At the PET-OMat-S (machine-learned potential) level, ordered Ta0.75Nb0.25Mo (P4/mmm) shows an E_f of -0.16 eV atom⁻¹.
According to PBEsol, BC4CuN4 (P-43m) has a mean atomic volume of 15.5 Å^3/atom.
According to PET-OMat-S+D3(BJ) (machine-learned potential), Na2AuCoO4 (Pm) (at 2 GPa) has a mean atomic volume of 13.2 Å^3/atom.
At the PBEsol level, B2Fe5Pd (Immm) (spins ferromagnetic) shows an E_f of -0.11 eV atom⁻¹.
According to SevenNet-0 (machine-learned potential), As5Ga5In2Sb2 (R3m) has a compression modulus of 47 GPa.
At the r2SCAN0 level, AlAs2In3Sb2 (P3m1) shows a computed minimum direct band gap of 0.828 eV.
According to MACE-MPA-0 (machine-learned potential), CaGe2Te3 (Immm) has an E_f of -0.56 eV atom⁻¹.
At the WC level, Co3Ti2Zn (R-3m) shows a mean atomic volume of 12.4 Å^3/atom.